Calculated properties

amorphous In-Ga-Zn oxide (In:Ga:Zn = 1:1:4), Zn atom (bonded to 4 O at 1.94 to 2.00 Å), defect-free, quenched sample 1; r²SCAN (remark: such values missed their lab check; a learned potential made the glass); electric quadrupole interaction constant C_Q(⁶⁷Zn): 10.4 MHz; electric field gradient asymmetry parameter: 0.63
elementary step PFO* + * → PF* + O* on Ir(111); rev-vdW-DF2 (remark: this method missed its lab check); activation energy from the adsorbed reactant: 1.57 eV
bare MgO(100) surface, reaction Mg* + HfCl4(g) → [1 Hf in Mg's place, with 2 Cl adsorbed]* + MgCl2(g) at a top Mg atom (originally bonded to 5 O), 1.41 nm² surface cell; rev-vdW-DF2//r2SCAN+rVV10 (remark: not checked against measurements); ΔE_conv: -0.91 eV
wz-CoO(0001) with 5.7 bridging OH nm⁻², as a model of the native oxide on cobalt, HfCl4 adsorbed, 1.40 nm² supercell; transition-state theory on optB88-vdW//r2SCAN+rVV10 (remark: not checked against measurements; includes a rearrangement of the surface; this method nearly closes the oxide's gap); Arrhenius activation energy Ea,des for desorption of the intact molecule, T = 250 °C: 2.78 eV; log10 of the rate coefficient for molecular desorption in s⁻¹ at 150 °C: -16.0; log10 of the rate coefficient for molecular desorption in s⁻¹ at 250 °C: -9.7; log10 of the rate coefficient for molecular desorption in s⁻¹ at 350 °C: -5.4; log10 of the rate coefficient for molecular desorption in s⁻¹ at 450 °C: -2.3
reaction Al(hfac)(CH3)* → Al(CH3)* + hfac* on Rh(111), hfac: hexafluoroacetylacetonate; harmonic transition-state theory on r2SCAN+rVV10//rev-vdW-DF2 (remark: the same calculation in rev-vdW-DF2 missed its lab check on barriers; the slab's lower magnetic state isn't used); log₁₀ of the forward rate constant kf (s⁻¹) at 200 °C: -0.7; log₁₀ of the forward rate constant kf (s⁻¹) at 300 °C: 1.9; log₁₀ of the forward rate constant kf (s⁻¹) at 400 °C: 3.6; common logarithm of the rate constant of the back reaction in s⁻¹ per site, at 300 °C and unit coverages: 11.2
the aqueous cleavage of the Si-N bond of Si(NHSiH3)2F-NHSiH3 (a cluster model of silicon nitride) by HF2⁻, 3 further explicit waters, etchant at 1 mol/L, associative path; ωB97M-V/SMD//B3LYP-D4 (remark: this method missed its lab check); relative electronic energy of the product complex (separated reactants set to zero): -121.2 kJ mol⁻¹
ScSi (space group Cmcm), (110) surface, outer planes as cut: Sc/Sc/Si/Si at depths of 0.0/1.0/2.1/2.7 Å, axes: 4.0 × 9.9 × 3.7 Å; optB88-vdW//rev-vdW-DF2 (remark: not checked against measurements); surface formation energy (at mid-range chemical potentials): 2.38 J/m²
single interstitial Sn atom in a-Al2O3, charge state q = +1, electron chemical potential at midgap, average over the cells' most stable sites; HSE06 on r2SCAN geometries (remark: not checked against measurements; a learned potential made the glass); insertion energy relative to an isolated Sn atom: -0.71 eV
gaseous TiCpH(NMe2)2; PBE0-D3(BJ); dipole moment: 1.60 D; E_HOMO: -6.07 eV; calculated HOMO-LUMO energy gap: 5.15 eV; zero-point correction: 670.7 kJ mol⁻¹; absolute entropy at 298 K (standard state): 500 J/(mol K); harmonic wavenumber of the strongest infrared band: 2971 cm^-1
zinc-blende SeZn, Br(Se) defect; DD-RSH-CAM; Br–Zn nearest-neighbour bond length for charge +1: 2.63 Å; displacement of Br from the lattice site in charge state +1: 0.01 Å
a-SiO2 slab with 4.1 surface OH per nm², reaction O-H* + AlMe2(OiPr) → O-AlMe2* + iPrOH (AlMe2(OiPr) = isopropoxodimethylaluminium) at a full inhibitor layer of bis(dimethylamino)dimethylsilane (bound by SiMe2(NMe2)2 + H* → SiC4H12N* + C2H7N; 2.1 per nm²), 10 Pa gas pressure, 1.45 nm² cell; transition-state theory on ωB97M-V//r2SCAN+rVV10 (remark: not checked against measurements; from a constrained structure, not a true saddle; one patch of a glass that a learned potential made; the slab has a lower form; the top may be a constrained point on the way into the layer; with estimated vibrations); log10 of net reaction events per site per second at 150 °C, disregarding competing reactions: 4.2; log10 of net reaction events per site per second at 250 °C, disregarding competing reactions: 3.3; log10 of net reaction events per site per second at 350 °C, disregarding competing reactions: 2.2
cubic AsGa (space group F-43m), perfect dislocation of 60° character, Burgers vector 1/2⟨110⟩, line along ⟨110⟩, glide plane (111), core structure: glide set, with a 5/7 ring and a single period, dipole array with cores 20 Å apart; r²SCAN (remark: not checked against measurements); lower end of the bond-angle range at the Ga core: 93 °; widest bond angle at the gallium core: 143 °; minimum relative change in atomic Voronoi volume at the Ga core, relative to bulk: -6.6 %; most positive relative deviation of an atom's Voronoi cell volume from its bulk value at the Ga core: 16.6 %